Computed values

At the HSE06 hybrid DFT level, ordered Zr0.25Ti0.75N (space group I4/mmm) shows a calculated band gap E_g of 0.0 eV.